We ran RPBE on orthorhombic Ta₂W₃ in Fmmm ([100] axis strained by +2%, remaining dimensions unchanged) and found that its density of states N(E) averaged over approximately EF ± 0.2 eV is 0.599 states/eV per atom.